Simulation summary

- cubic barium hafnium sulfide (Pm-3m): r2SCAN+rVV10 shifted to the HSE06 gap long-wavelength refractive index 2.75, clamped-ion dielectric permittivity ε(∞) 7.56, real refractive index (589 nm) 3.29, direct absorption edge (α = 1 μm⁻¹) 1.89 eV, calculated absorption onset energy minus bandgap 0.45 eV, direct absorption edge (α = 10 μm⁻¹) 2.35 eV
- monoclinic Ag3SeF (P21/c): DFT-r2SCAN distance to the convex hull 0.0 meV atom⁻¹, cohesion energy 2.98 eV/atom, ρ_calc 7.29 g cm⁻³
- half-Heusler LiInSn (F-43m): DFT-r2SCAN ε″ (interband, 0.5 eV) 4.6, ε″ (interband, 0.75 eV) 13, ε″ (interband, 1 eV) 27, ε″ (interband, 1.25 eV) 27, ε″ (interband, 1.5 eV) 22, ε″ (interband, 2 eV) 21
- orthorhombic RbOsCl2F6 (Pmmn): r2SCAN+rVV10 absolute value of the spin moment μS at the Os site (SOC included) 1.33 μ_B
- cubic Ni5AuSe8 (F-43m): DFT-r2SCAN logarithmic derivative of the magnetic moment with respect to volume 4.86, bulk modulus 85.7 GPa
- orthorhombic Nb4Rh (Fmmm): DFT-r2SCAN PDOS(EF) of niobium 4d orbitals per eV per atom of Nb 0.98, PDOS(EF) of rhodium 4d orbitals per eV per atom of Rh 0.87
- orthorhombic Sc2SiAs (Cmcm): DFT-r2SCAN calculated band-gap energy 0.0 eV
- orthorhombic Ti3Au2Al3 (Pmmm): DFT-r2SCAN heat of formation -0.5 eV/atom
- monoclinic C10H14 (P21/c): r2SCAN+rVV10 shifted to the HSE06 gap long-wavelength refractive index 1.75, clamped-ion dielectric permittivity ε(∞) 3.06, real refractive index (589 nm) 1.80, long-wavelength refractive-index anisotropy 0.358, Δn at 589 nm 0.410, Abbe's number 22
- CaGa2O(BO3)2 (R32): DFT-r2SCAN mean net atomic charge of Ca from Bader analysis 1.66 e, mean net atomic charge of Ga from Bader analysis 2.01 e, mean net atomic charge of B from Bader analysis 2.42 e, mean net atomic charge of O from Bader analysis -1.50 e
- tetragonal LiPdH (P4/mmm): DFT-r2SCAN mean net atomic charge of Li from Bader analysis 0.86 e, mean net atomic charge of Pd from Bader analysis -0.62 e, mean net atomic charge of H from Bader analysis -0.24 e
- Cs2NpPuSe4 (P2/m): r2SCAN+rVV10 magnetic polarization J 0.39 T